{"compound": "TaCu2AgTe4", "space_group": "P-42m", "method": "r2SCAN+rVV10", "D_calc [g cm⁻³]": 6.94, "energy above the convex hull of competing phases [meV atom⁻¹]": -5, "cohesive energy [eV/atom]": 3.97}